NbZn3/gallium nitride (000-1) was studied in r2SCAN with HSE06 band edges (remark: this method failed its lab check), where its Schottky barrier to the conduction band equals 1.77 eV and its Schottky barrier to the valence band equals 1.38 eV.